| Formula | Symmetry | System | Method | Remark | ⁷³Ge quadrupolar coupling constant [MHz] | Spin density integrated over the atom's Voronoi cell [electrons] |
|---|---|---|---|---|---|---|
| alpha-quartz SiO2 | P3221, trigonal | B_{Si}–Ge_{Si}, charge +1, spin 1, about C1 symmetry, nucleus: Ge with 4 O at 1.71 to 1.79 Å, part of the defect, 3.55 Å from the atom with the most spin | r2SCAN on HSE06 geometries | HSE06, which gave the structure, may spread the hole too far | -31.0 | -0.001 |